| Compound | Symmetry | System | Method | Remark | Base-10 logarithm of the permeability in atoms per meter per second at 100 °C | Base-10 logarithm of the permeability in atoms per meter per second at 400 °C | Base-10 logarithm of the permeability in atoms per meter per second at 800 °C |
|---|---|---|---|---|---|---|---|
| hexagonal Co | #194 | interstitial C (C$_{\mathrm{i}}$) diffusion, ferromagnetic state, along the fastest diffusion direction, which lies in the (001) plane, at 1 bar CH$_4$ and 1 bar H$_2$, dilute-solution approximation, ignoring compound formation | r²SCAN + harmonic transition-state theory on rescaled RPBE geometries and vibrations | the same calculation in RPBE missed its lab check on diffusivities; this functional tends to overestimate metals' moments | -16.5 | 3.6 | 13.1 |
| cubic Au | #225 | interstitial B (B$_{\mathrm{i}}$) diffusion, in 1 bar B$_2$H$_6$ + 1 bar H$_2$, dilute limit assumed, compound phases excluded | r²SCAN+rVV10 + harmonic transition-state theory on rescaled r²SCAN geometries and vibrations | the same calculation in r2SCAN missed its lab check on diffusivities | -3.9 | 10.3 | 17.0 |
| TiB2 | P6/mmm | N migration by the interstitial mechanism, in the fastest direction, along [001], under 1 bar each of NH3 and H2, as if the solution stayed dilute and no compound formed | RPBE + harmonic transition-state theory on rescaled r²SCAN geometries and vibrations | not checked against measurements; one hop wasn't confirmed by a DFT saddle, so a barrier may be higher; reaching this path from the most stable site may cost more | -54.4 | -19.7 | -3.5 |
| hexagonal Ti$_5$Si$_3$ | #193 | interstitial F (F$_{\mathrm{i}}$) diffusion, parallel to [001] (fastest direction), F$_2$ pressure of 1 bar, dilute-solution approximation, ignoring compound precipitation | RPBE + harmonic transition-state theory on rescaled r²SCAN geometries and vibrations | not checked against measurements; beyond the dilute limit, so only a formal value | 42.0 | 31.0 | 26.0 |